At the r2SCAN+rVV10 level, the band of the torsion of OH bonded to Ge (mixed with the Ge-O stretch of OH bonded to Ge; the higher in wavenumber of 2 such; one mode per cell) at the reacting site after the step Ge-O-H* + Hf(NMe2)4 → Ge-O-Hf(NMe2)3* + HNMe2 (earlier: GeCl4 binds at O-H and loses Cl as HCl, then H2O replaces the grafted group's Cl with OH, releasing HCl (three times)) on (101)-oriented alpha-cristobalite SiO$_2$ with 4.9 Q3 Si-OH surface sites per nm² (1.6 nm² cell) (remark: not checked against measurements; the product may have lower forms) shows an infrared intensity per cell for polarization perpendicular to the surface of 1.0 km/mol.